- Cu2AgLa8(110) surface (C2/m), film thickness 14.8 Å: r²SCAN theoretical E_gap 0.00 eV
- Pb3Se2Te(110) surface (P2/m), film thickness 7.6 Å: HSE theoretical E_gap 1.23 eV
- PdCuZnAl (P4mm), (110) surface, 10.7 Å film: HISS theoretical E_gap 0.00 eV
- VHfTa8B12 (C2/m): GGA-PBEsol theoretical E_gap 0.00 eV
- Mo3W2Nb(100) surface (Cmmm), film thickness 9.0 Å: HSE theoretical E_gap 0.00 eV
- Mg2GeO4 (Fd-3m): r²SCAN theoretical E_gap 4.05 eV; vs expt.: Mg2GeO4 (spinel, Fd-3m): optical gap 5.1 eV (film, spectroscopic ellipsometry)
- SnAs(10-10) surface (P6_3/mmc), film thickness 13.7 Å: HSE theoretical E_gap 0.00 eV
- MgCdSSe (Pmc21): GW (G0W0 from HSE06) theoretical E_gap 3.57 eV
- GaMg2(0001) surface (P6_3/mmc), film thickness 7.2 Å: MS2 theoretical E_gap 0.00 eV
- AgPdPt2Mg4 (R-3m): vdW-DF2 theoretical E_gap 0.00 eV
- LuScCl4Br2 (C2): TASK theoretical E_gap 4.50 eV
- ScSeS(001) surface (C2/m), film thickness 5.0 Å: HSE theoretical E_gap 2.18 eV
- LaKSSe(11-20) surface (R3m), film thickness 8.6 Å: HSE theoretical E_gap 3.24 eV
- CsHg2GaSe4, (001) film, about 9 Å thick (on the ordered crystal's own axes): vdW-DF theoretical E_gap 1.85 eV
- PdPt2B(110) surface (Cmcm), film thickness 9.7 Å: HSE theoretical E_gap 0.00 eV
- TaNbWMo (P4mm): DFT-LDA theoretical E_gap 0.00 eV